NbHfBN (space group #160) by DFT (PBEsol) → density 10.38 g/cm³, mean distance to the nearest neighbour 2.262 Å, lattice constant a 3.218 Å, lattice constant c 15.84 Å, mean distance from the B site to its 6 nearest neighbours 2.292 Å
ZnCuZr₂ (space group #123) by r2SCAN meta-GGA → density 7.266 g/cm³, mean distance to the nearest neighbour 2.839 Å, lattice constant a 3.250 Å, lattice constant c 6.736 Å, mean distance from the Cu site to its 12 nearest neighbours 2.969 Å
Lu₂TeS (space group #160) by r2SCAN meta-GGA → density 9.198 g/cm³, mean distance to the nearest neighbour 2.755 Å, lattice constant a 3.913 Å, lattice constant c 20.81 Å, mean distance from the Lu site to its first shell of neighbours 2.802 Å
Al5AgS8 (space group F-43m) by r2SCAN meta-GGA → density 3.199 g/cm³, mean distance to the nearest neighbour 2.344 Å, lattice constant a 10.12 Å, mean distance from the Al site to its first shell of neighbours 2.420 Å; vs measured: Ag0.5Al2.5S4 (alloy, spinel, Fd-3m): density 3.26 g/cm³ (X-ray density)
SiSe₂ (space group #9) by DFT (PBEsol) → density 3.829 g/cm³, mean distance to the nearest neighbour 2.293 Å, lattice constant a 6.151 Å, lattice constant b 10.32 Å, lattice constant c 10.17 Å, β of the conventional cell 91.60 °; vs measured: SiSe2 (phase not stated): density 3.665 g/cm³
Al₂ZrB₆ (space group #166) by r2SCAN meta-GGA → density 4.172 g/cm³, mean distance to the nearest neighbour 1.985 Å, lattice constant a 5.241 Å, lattice constant c 10.54 Å, mean distance from Zr to its 12 nearest neighbours 2.480 Å, mean distance from Al to its 12 nearest neighbours 2.477 Å
A15 OsNb₃ (space group #223) by DFT (PBEsol) → density 11.69 g/cm³, mean distance to the nearest neighbour 2.629 Å, lattice constant a 5.107 Å, mean distance from the Os site to its 12 nearest neighbours 2.855 Å; vs measured: density 11.59 g/cm³, a = 5.131 Å (A15)
Ga₂CuAgS₂Te₂ (space group #5) by r2SCAN meta-GGA → density 5.407 g/cm³, mean distance to the nearest neighbour 2.429 Å, lattice constant a 8.177 Å, lattice constant b 11.33 Å, lattice constant c 5.752 Å, β of the conventional cell 133.4 °
CuAu-ordered GaCuSe₂ by r2SCAN meta-GGA → density 5.548 g/cm³, mean distance to the nearest neighbour 2.407 Å, lattice constant a 3.929 Å, lattice constant c 5.646 Å, mean distance from the Cu site to its 4 nearest neighbours 2.395 Å; vs measured: GaCuSe2 (chalcopyrite, I-42d): density 5.56 g/cm³
CdZnBe₂S₄ (space group #6) by r2SCAN meta-GGA → density 3.739 g/cm³, mean distance to the nearest neighbour 2.182 Å, lattice constant a 5.237 Å, lattice constant b 3.663 Å, lattice constant c 7.503 Å, β of the conventional cell 90.04 °
Rh5Au4 (space group I4/mmm) by r2SCAN meta-GGA → density 15.55 g/cm³, mean distance to the nearest neighbour 2.693 Å, lattice constant a 8.364 Å, lattice constant c 3.976 Å, mean distance from Rh to its 12 nearest neighbours 2.777 Å
MgZn2SeTe2 (space group P3m1) by r2SCAN meta-GGA → density 4.828 g/cm³, mean distance to the nearest neighbour 2.602 Å, lattice constant a 4.287 Å, lattice constant c 10.57 Å, mean distance from the Mg site to its 4 nearest neighbours 2.681 Å
LaSeF (space group #166) by r2SCAN meta-GGA → density 5.189 g/cm³, mean distance to the nearest neighbour 2.749 Å, lattice constant a 4.329 Å, lattice constant c 28.03 Å, mean distance from the Se site to its 4 nearest neighbours 3.000 Å
YInSc₃N₅ (space group #44) by r2SCAN meta-GGA → density 5.514 g/cm³, mean distance to the nearest neighbour 2.270 Å, lattice constant a 3.263 Å, lattice constant b 4.625 Å, lattice constant c 16.31 Å, mean distance from the Y site to its 6 nearest neighbours 2.362 Å
AuSbSe₂ (space group #166) by HSE06 hybrid DFT → density 6.484 g/cm³, mean distance to the nearest neighbour 2.516 Å, lattice constant a 4.265 Å, lattice constant c 23.25 Å, mean distance from the Sb site to its 6 nearest neighbours 2.871 Å
Sn2NbTe2 (space group I4/mmm) by rVV10 → density 7.322 g/cm³, mean distance to the nearest neighbour 3.037 Å, lattice constant a 3.798 Å, lattice constant c 18.41 Å, mean distance from the Sn site to its 9 nearest neighbours 3.085 Å
AgNi₄Nd (space group #216) by DFT (PBEsol) → density 9.771 g/cm³, mean distance to the nearest neighbour 2.576 Å
Mo2Ta2C3 (space group C2/m) by r2SCAN meta-GGA → density 11.74 g/cm³, mean distance to the nearest neighbour 2.132 Å, lattice constant a 10.28 Å, lattice constant b 3.096 Å, lattice constant c 5.355 Å, β of the conventional cell 101.7 °
SnAg₂MnTe₄ (space group #121) by r2SCAN meta-GGA → density 5.660 g/cm³, mean distance to the nearest neighbour 2.767 Å, lattice constant a 6.369 Å, lattice constant c 13.02 Å, mean distance from the Mn site to its 4 nearest neighbours 2.756 Å
Ga₂Ni₄AgCo (space group #139) by r2SCAN meta-GGA → density 9.263 g/cm³, mean distance to the nearest neighbour 2.550 Å, lattice constant a 5.287 Å, lattice constant c 6.939 Å, mean distance from Co to its 12 nearest neighbours 2.581 Å, mean distance from Ag to its 12 nearest neighbours 2.581 Å
NaKF₂ (space group #166) by r2SCAN meta-GGA → density 1.816 g/cm³, mean distance to the nearest neighbour 2.189 Å, lattice constant a 3.902 Å, lattice constant c 20.82 Å, mean distance from the Na site to its 2 nearest neighbours 2.028 Å
Co₂Si (space group #225), +2% isotropic strain within the (001) plane by r2SCAN meta-GGA → density 6.655 g/cm³, mean distance to the nearest neighbour 2.279 Å, shortest distance from Si to its first shell of neighbours 2.279 Å, longest distance from Si to its first shell of neighbours 2.279 Å, strain normal to the (001) plane -1.912 %; vs measured: unstrained Co2Si (C37, Pnma): density 7.28 g/cm³
Ga₃AlN₄ (space group #215) by r2SCAN meta-GGA → density 5.427 g/cm³, mean distance to the nearest neighbour 1.914 Å, lattice constant a 4.472 Å, mean distance from Al to its 4 nearest neighbours 1.892 Å, mean distance from Ga to its 4 nearest neighbours 1.951 Å
Ni₃Nb₂ (space group #71) by r2SCAN meta-GGA → density 9.007 g/cm³, mean distance to the nearest neighbour 2.571 Å, lattice constant a 2.673 Å, lattice constant b 3.668 Å, lattice constant c 13.61 Å, mean distance from the Ni site to its 12 nearest neighbours 2.654 Å
GaRhNa (space group #129) by DFT (PBEsol) → density 5.322 g/cm³, mean distance to the nearest neighbour 2.633 Å, lattice constant a 4.323 Å, lattice constant c 6.531 Å, mean distance from the Na site to its 9 nearest neighbours 3.159 Å
Al₅CuTi (space group #123) by r2SCAN meta-GGA → density 3.731 g/cm³, mean distance to the nearest neighbour 2.559 Å, lattice constant a 4.096 Å, lattice constant c 6.535 Å, mean distance from the Cu site to its 8 nearest neighbours 2.468 Å
Ga₂InBSb₄ (space group #160) by r2SCAN meta-GGA → density 5.641 g/cm³, mean distance to the nearest neighbour 2.543 Å, lattice constant a 4.259 Å, lattice constant c 42.28 Å, mean distance from the Sb site to its first shell of neighbours 2.599 Å
Hg₃MgTe₄ (space group #215) by r2SCAN meta-GGA → density 6.724 g/cm³, mean distance to the nearest neighbour 2.818 Å, lattice constant a 6.547 Å, mean distance from the Te site to its 4 nearest neighbours 2.835 Å
Fe4PdPt3 (space group C222) by r2SCAN meta-GGA → density 13.65 g/cm³, mean distance to the nearest neighbour 2.660 Å, lattice constant a 5.326 Å, lattice constant b 7.849 Å, lattice constant c 5.323 Å, mean distance from Pt to its 12 nearest neighbours 2.701 Å
Pt2RhZn (space group Pmm2) by r2SCAN meta-GGA → density 16.01 g/cm³, mean distance to the nearest neighbour 2.686 Å, lattice constant a 2.762 Å, lattice constant b 3.801 Å, lattice constant c 5.518 Å, mean distance from the Rh site to its 12 nearest neighbours 2.726 Å
Ti3InSi2 (space group P4/mmm) by r2SCAN meta-GGA → density 5.492 g/cm³, mean distance to the nearest neighbour 2.716 Å, lattice constant a 2.837 Å, lattice constant c 11.81 Å, mean distance from the Si site to its 12 nearest neighbours 2.750 Å
CoFeTiSi (space group #216), +1.5% isotropic strain within the (001) plane by r2SCAN meta-GGA → density 6.826 g/cm³, mean distance to the nearest neighbour 2.471 Å, shortest distance from Ti to its first shell of neighbours 2.471 Å, longest distance from Ti to its first shell of neighbours 2.471 Å, strain normal to the (001) plane -1.696 %